formula	method	remark	computed insulator band gap [eV]
a-Ge₂In₂O₇/GaN	dielectric-dependent PBE0	a learned potential made the glass	3.965